DFT results

Crystal & System & Functional & Remark & Adsorption energy before reaction (negative if bound) [eV] & Reaction energy (from the separated reactants to the separated products) [eV] & Reaction energy (from the separated reactants to the adsorbed products, before desorption) [eV] & Desorption energy of the gaseous product [eV] \\
\hline
amorphous SiO2 with 4.1 OH/nm² & reaction O-H* + SiMe3(NHSiMe3) → O-SiMe3* + SiMe3(NH2) (first ligand exchange), surface supercell of 1.45 nm² & ωB97M-V//r2SCAN+rVV10 with a CCSD(T) cluster correction & not checked against measurements; one patch of a glass that a learned potential made & -1.05 & -0.80 & -1.49 & 0.69 \\
Si(100)-(2×1), with one NH2 and one H on each dimer, and every NH2 on the same side of the row & etch step (*Si)2(*SiH)Si(NH2) + H2O(g) → (*Si)2(*SiH)Si(OH) + NH3(g) (H2O replacing NH2), 1.18 nm² cell & RPBE//r2SCAN+rVV10 & not checked against measurements & -0.19 & -0.45 & -0.12 & -0.33 \\